| Crystal | Space group | Case | Functional | Calculated band-gap energy [eV] |
|---|---|---|---|---|
| GeSnS3Te | P3m1 | -1.5% biaxial strain in the (0001) plane, other dimensions held | r2SCAN+D3(BJ) | 0.0 |